Simulation summary

SiH2(NMe2)2 adsorbed on hydroxylated α-Al2O3(0001), with 15.3 bridging OH per nm² (molecular adsorption, coverage 0.73 nm⁻²) was studied in ωB97M-V//r2SCAN+rVV10 (remark: not checked against measurements), where its ΔE_ads (negative means binding) equals -0.74 eV.
Within RPBE//rev-vdW-DF2, AlH3(N(CH3)3) adsorbed on Rh(111) precovered with 6.0 Cl per nm² (1.01 nm² cell) (remark: the same calculation in rev-vdW-DF2 missed its lab check on clean surfaces; an adsorbed state may be short-lived; it may split as it lands) is found to have a binding energy to the surface (negative if bound) of -2.12 eV and an E_ads − E_ads(clean surface), positive if weaker of 0.71 eV.
Within HSE06-D3//r2SCAN+rVV10, Hf(OiPr)4 adsorbed on Si(100)-(2×1), with one Cl on each dimer atom (coverage 0.42 per nm², intact) (remark: not checked against measurements; counts from the monomer, though the vapour can be largely dimers) is found to have a ΔE_ads (negative means binding) of -0.83 eV.
H2S adsorbed on bare monoclinic HfO2(-111) (coverage 0.76 per nm², intact) was studied in r2SCAN+rVV10 in VASP (remark: not checked against measurements; at best metastable, as a reacted form is lower in r2SCAN+rVV10), where its ΔE_ads (negative means binding) equals -0.92 eV.
Within r2SCAN+rVV10//rev-vdW-DF2, adsorbed cyclic CH(CH2CH3)CH2CH2CH2CH2 on the CoSi2(110) surface exposing both Co and Si (remark: the same calculation in rev-vdW-DF2 missed its lab check) is found to have a binding energy to the surface (negative if bound) of -0.78 eV and an E_f (vs. CH4(g), H2(g)) of 4.49 eV.
Within ωB97M-V//r2SCAN+rVV10, adsorption structure of WF6 on bare, non-hydroxylated α-MoO3(010) (molecular adsorption, coverage 0.77 nm⁻²) (remark: not checked against measurements) is found to have a ΔE_ads (negative means binding) of -0.38 eV.
C2H2 adsorbed on α-quartz SiO2(0001) with 9.7 geminal silanols per nm² (coverage 0.70 per nm², intact) was studied in HSE06-D3//r2SCAN+rVV10 (remark: the same calculation in r2SCAN+rVV10 missed its lab check), where its ΔE_ads (negative means binding) equals -0.24 eV.
V(NMe2)4 adsorbed on bare Cu(111) (coverage 1.14 per nm², intact) was studied in vdW-DF2 (remark: the same calculation in r2SCAN+rVV10 missed its lab check), where its ΔE_ads (negative means binding) equals -0.68 eV.
Within HSE06-D3//r2SCAN+rVV10, H2S on the wurtzite ZnO(10-10) facet, hydroxylated with 3.0 terminal and 3.0 bridging OH per nm² and carrying 3.0 H2O per nm² (molecular adsorption, coverage 0.75 nm⁻²) (remark: not checked against measurements; at best metastable, as a reacted form is lower in r2SCAN+rVV10) is found to have a ΔE_ads (negative means binding) of -0.39 eV.
dicobalt hexacarbonyl tert-butylacetylene adsorbed on a free monolayer of MoS2, with one top S in 16 missing (molecular adsorption, coverage 0.72 nm⁻²) was studied in HSE06-D3//r2SCAN+rVV10 (remark: not checked against measurements), where its ΔE_ads (negative means binding) equals -1.27 eV.
BuPO3H2 adsorbed on Ru(0001), with a quarter layer of O in hcp hollows (2×2) (molecular adsorption, coverage 0.57 nm⁻²) was studied in r2SCAN+rVV10 (remark: not checked against measurements), where its ΔE_ads (negative means binding) equals -2.27 eV.
O3 adsorbed on the clean p(2×2) Si0.5Ge0.5(100) surface with buckled dimers (molecular adsorption, coverage 0.82 nm⁻²) was studied in ωB97M-V//r2SCAN+rVV10 (remark: the same calculation in r2SCAN+rVV10 missed its lab check; one random arrangement of the alloy; at best metastable, as a reacted form is lower in r2SCAN+rVV10), where its ΔE_ads (negative means binding) equals -4.84 eV.